Q: What does LAK give for SnSi$_{5}$ (I$\bar{4}$m2, no. 119) (remark: doubtful: it includes the strain energy of another functional's geometry)?
A: The formation enthalpy is 0.13 eV/atom.

Task: estimate the HSE06@PBE result for RbKPtI$_{6}$ (F$\bar{4}$3m, no. 216).
Answer: calculated VBM–CBM gap 0.94 eV

Task: estimate the r²SCAN result for Co$_{2}$ZrSi$_{2}$ (I4/mmm, no. 139) (remark: without LO-TO splitting).
Answer: highest Γ-point phonon frequency 516 cm⁻¹

Q: What does GGA-PBE give for LuSc$_{3}$Ga$_{2}$Al$_{2}$O$_{12}$ (R3, no. 146) (+2.4% uniaxial strain parallel to [0001])?
A: The energy relative to the unstrained structure is 3.635 meV/atom and the axial stress under uniaxial loading (tensile positive) is 4.574 GPa.